{"compound": "TaNb2N3", "space_group": "P-6m2", "system": "dilute Cu solute", "method": "DFT (r2SCAN)", "dilute heat of solution of Cu [eV]": 2.46, "Cu solution enthalpy at saturation [eV]": 2.46, "volume change per Cu solute atom [Å³]": -2.1, "excess of the dissolution enthalpy at saturation over its element-referenced value [eV]": 0.00}
{"compound": "FeAlAs₂O₈", "space_group": "C2", "method": "r²SCAN+U", "elastic shear modulus [GPa]": 19, "tensile modulus [GPa]": 37}
{"compound": "SnIrPa", "space_group": "F4̄3m", "method": "hybrid DFT (HSE06)", "calculated band gap [eV]": 0.89}
{"compound": "Pd₃CaSe₄", "space_group": "Pm3̄n", "method": "DFT (r2SCAN)", "average volume per atom [Å³/atom]": 21.4}
{"compound": "corundum (Al₂O₃)", "observed": "band gap 8.7 eV (α, single crystal)", "method": "DFT (r2SCAN)", "calculated band gap [eV]": 7.14}
{"compound": "Zr₂(OH)₂C(0001) surface", "space_group": "R3̄m", "method": "r²SCAN+D4", "surface energy per unit area [J/m²]": 0.24}
{"compound": "NiZrTe", "space_group": "P-3m1", "method": "DFT (r2SCAN)", "E_f [eV/atom]": -0.62}
{"compound": "IrTe₂(100) surface", "space_group": "Pa3̄", "system": "slab: large", "method": "RPBE", "hydrogen adsorption energy calculated with the RPBE functional [eV]": -0.48, "RPBE-calculated adsorption energy E_ads for OOH [eV]": 3.74, "energy of adsorption of H minus that of OOH using the Hammer–Hansen–Nørskov revised PBE (RPBE) functional [eV]": -4.23}
{"compound": "Ba9Sn11O30", "space_group": "P1", "system": "(001) surface", "method": "DFT (r2SCAN)", "surface energy per unit area [J/m²]": 1.14}
{"compound": "La6Rh5", "space_group": "P-31m", "system": "ion: Rh, by: vacancy, directions: 1", "method": "r²SCAN (on a learned potential's structures, which DFT didn't relax again where its forces were small, with any size correction from that potential's own relaxations)", "Em(V_Rh) along the lowest-barrier path [eV]": 0.55}
{"compound": "B₂AsP", "space_group": "Pna2₁", "method": "DFT (r2SCAN)", "magnetization M [μB/atom]": 0.00}
{"compound": "AlInI₄", "space_group": "I4̄", "method": "hybrid DFT (HSE06)", "E_f [eV/atom]": -0.72}
{"compound": "ReKN₂", "space_group": "Cmce", "method": "r²SCAN+rVV10", "E_f [eV/atom]": -0.31}
{"compound": "Y3Ge5", "space_group": "Fdd2", "system": "(133) surface", "method": "DFT (r2SCAN)", "surface energy per unit area [J/m²]": 0.89}
{"compound": "Ca8La8CuFe8Ta7O48", "space_group": "P1", "method": "r²SCAN+U", "calculated band gap [eV]": 0.89}
{"compound": "K16Mo7O29", "space_group": "Pm", "method": "a learned potential, on a structure that the potential relaxed and DFT didn't", "equilibrium volume V0 from ML force field relaxation only (no DFT relaxation) [Å³/atom]": 19.01, "energy of formation ΔEf from a machine-learned interatomic potential at the geometry optimized with that potential rather than DFT [eV/atom]": -2.145, "MLIP energy above competing phases (MLIP-relaxed structure, no DFT relaxation) [meV atom⁻¹]": 43}